Simulation summary

amorphous SiO2 surface bearing 4.1 OH groups per nm², reaction O-H* + Ru(EtCp)2 → O-Ru(EtCp)* + EtCpH (Ru(EtCp)2 = bis(ethylcyclopentadienyl)ruthenium) at a full inhibitor layer of bis(dimethylamino)dimethylsilane (bound by SiMe2(NMe2)2 + H* → SiC4H12N* + C2H7N; 2.1 per nm²), less one molecule per cell,, 1.45 nm² supercell by optB88-vdW//r2SCAN+rVV10 (remark: not checked against measurements; one patch of a glass that a learned potential made; the reference layer relaxed to a lower form; the slab has a lower form) => transition-state energy (relative to the separated reactants) 0.76 eV, activation barrier (from the adsorbed state) 2.06 eV, reaction energy (from the separated reactants to the adsorbed products) 0.15 eV, reaction energy (from the separated reactants to the separated products) 1.79 eV